(101)-oriented alpha-cristobalite SiO2 with 4.9 Q3 Si-OH surface sites per nm², band of the Si-O stretch of O bonded to Hf and Si (mixed with the Hf-O stretch of O bonded to Hf and Si; one mode per cell) at the reacting site after the step O-HfCl3* + tBuOH → O-HfCl2(OtBu)* + HCl (earlier: HfCl4 binds at O-H and loses Cl as HCl), cell covering 1.6 square nanometres by r2SCAN+rVV10 (remark: such values missed their lab check in r2SCAN+rVV10; the product may have lower forms) → harmonic wavenumber 1036 cm-1